r2SCAN meta-GGA gives a neutral Zr vacancy defect in PdTiZr (P4/mmm, No. 123) (54-atom supercell, elemental reference states) a defect formation energy of 3.26 eV.

DFT (PBEsol) predicts that a neutral Fe vacancy defect (next to 4 Fe, 6 Ni and 2 Pd) in Fe6Ni5Pd (Cmmm, No. 65) (36-atom supercell, elemental reference states) has a defect formation energy of 1.83 eV.

DFT-LDA gives a neutral native Zr interstitial in LaY14Zr (P4/mmm, No. 123) (32-atom supercell, elemental reference states) (remark: doubtful: it includes the strain energy of another functional's geometry) a defect formation energy of 1.45 eV.

MACE-MPA-0 (machine-learned potential) gives neutral antisite La on the Rh sublattice in La4Rh (I4_1/amd, No. 141) (30-site supercell, μ_Rh at the Rh-rich limit) a defect formation energy of 3.98 eV.

DFT (PBEsol) predicts that neutral antisite Co on the Y sublattice in CoF5Y (C2/c, No. 15) (28-atom supercell, elemental reference states) has a defect formation energy of 9.50 eV.

r²SCAN+SOC gives a neutral Sn vacancy in SnGe3 (I-42d) (32-atom cell, Ge-rich) (remark: doubtful: it includes the strain energy of another functional's geometry) a defect formation energy of 2.99 eV.

r2SCAN meta-GGA predicts that a neutral C vacancy defect in CHf2N (R3m, No. 160) (28-atom supercell, elemental reference states) has a defect formation energy of 2.47 eV.

r2SCAN meta-GGA predicts that a neutral O interstitial in MgIrO4 (P21/c) (24-atom cell, from the pure elements) has a defect formation energy of 1.84 eV.

optB88-vdW gives a neutral native Sn interstitial in La8PSn5 (I-4, No. 82) (28-atom supercell, elemental reference states) (remark: doubtful: it includes the strain energy of another functional's geometry) a defect formation energy of 0.75 eV.

DFT (PBEsol) predicts that a neutral Ca vacancy defect in calcium nitride bromide (Ca2NBr) (R-3m, No. 166) (28-atom supercell, elemental reference states) has a defect formation energy of 5.22 eV.

BLYP predicts that a neutral Ba vacancy defect (site 1 of 2) in Ba2IrO6 (P6_3mc, No. 186) (54-atom supercell, elemental reference states) (remark: doubtful: it includes the strain energy of another functional's geometry) has a defect formation energy of 8.69 eV.

MACE-MPA-0 (machine-learned potential) gives a neutral Se vacancy defect (next to 3 Cr and 1 Cu) in Cr5CuSe8 (I-4m2, No. 119) (28-atom supercell, elemental reference states) a defect formation energy of 2.25 eV.

DFT (PBEsol) predicts that a neutral Zr vacancy (4-fold site) in Zr3SiO8 (I-42m) (24-atom cell, from the pure elements) has a defect formation energy of 16.48 eV.

MACE-MPA-0 (machine-learned potential) gives a neutral Cu-on-Rh antisite (next to 6 Al and 2 Cu) in Rh6CuAl5 (C2/m) (36-atom cell, from the pure elements) a defect formation energy of 1.33 eV.

HSE06 hybrid DFT gives a neutral P-on-As antisite in La8As3PSe4 (R-3m) (32-atom cell, from the pure elements) (remark: doubtful: it includes the strain energy of another functional's geometry) a defect formation energy of -0.04 eV.

PET-MAD-S 1.6 (machine-learned potential) gives a neutral Zn-on-La antisite in La2AgZn4Ge3 (P-4m2) (30-atom cell, from the pure elements) a defect formation energy of 3.47 eV.

vdW-DF-cx gives a neutral native Al interstitial in Al7As2P5 (R3m, No. 160) (56-atom supercell, elemental reference states) (remark: doubtful: it includes the strain energy of another functional's geometry) a defect formation energy of 3.51 eV.

HSE06 hybrid DFT predicts that a neutral Si vacancy defect (site 2 of 2) in keatite (silicon(IV) oxide) (36-site supercell, μ_Si at the Si-rich limit) has a defect formation energy of 16.62 eV.

r²SCAN+rVV10+SOC predicts that neutral antisite S on the Te sublattice (site 3 of 4) in Cd6HgS3Te4 (R3m, No. 160) (42-atom supercell, elemental reference states) (remark: doubtful: it includes the strain energy of another functional's geometry) has a defect formation energy of -0.50 eV.

DFT (PBEsol) gives a neutral Cd vacancy in MgCdZn2Te4 (I-4) (40-atom cell, from the pure elements) (remark: doubtful) a defect formation energy of 2.53 eV.

r2SCAN meta-GGA predicts that a neutral Sc vacancy defect (site 3 of 3) in NO5Sc5 (C2/m, No. 12) (33-atom supercell, elemental reference states) has a defect formation energy of 2.34 eV.

TM predicts that a neutral Rh-on-Si antisite in MgRhSi2 (Cmcm) (32-atom cell, from the pure elements) (remark: doubtful: it includes the strain energy of another functional's geometry) has a defect formation energy of 0.42 eV.

HSE06 hybrid DFT predicts that a neutral Mg interstitial in D019 Mg3Y (P63/mmc) (24-atom cell, Y-rich) (remark: doubtful: it includes the strain energy of another functional's geometry) has a defect formation energy of 1.62 eV.

r²SCAN+rVV10 gives a neutral La vacancy defect (next to 3 Rh) in CoLa8Rh3 (R-3m, No. 166) (24-atom supercell, elemental reference states) (remark: doubtful: it relaxed to a cell whose proportions differ from the given one's by over 8%) a defect formation energy of 2.17 eV.

r²SCAN+D3(BJ) gives neutral antisite S on the Mo sublattice in Mo2S8TiW (Imm2, No. 44) (24-atom supercell, elemental reference states) a defect formation energy of 6.06 eV.

r2SCAN meta-GGA predicts that a neutral In vacancy defect (site 2 of 4) in AsGaIn2P2 (Pm, No. 6) (24-atom supercell, elemental reference states) has a defect formation energy of 4.37 eV.

r2SCAN meta-GGA predicts that a neutral Rh-on-Al antisite (8-fold site) in Rh5CuAl4 (P4/mmm) (40-atom cell, from the pure elements) has a defect formation energy of 3.55 eV.

DFT (PBEsol) gives a neutral Sr vacancy defect in Mg6Sr2Zn3 (P31m, No. 157) (33-atom supercell, elemental reference states) a defect formation energy of 2.60 eV.

PET-OMat-S (machine-learned potential) gives neutral antisite Ca on the La sublattice in CaLa6Te8 (I4/mmm, No. 139) (30-atom supercell, elemental reference states) a defect formation energy of 0.06 eV.

r2SCAN meta-GGA gives the neutral C interstitial in Ga9Sc2Zr (P4/mmm, No. 123) (48-atom supercell, elemental reference states) a defect formation energy of 1.90 eV.

DFT (PBEsol) predicts that a neutral O vacancy defect (next to 1 Ir) in IrLa6O12 (R-3, No. 148) (38-atom supercell, elemental reference states) has a defect formation energy of 3.08 eV.

PET-OMAD-S (machine-learned potential) predicts that a neutral Si vacancy (4-fold site) in Ti2PtNiSi2 (R3m) (24-atom cell, from the pure elements) has a defect formation energy of 4.05 eV.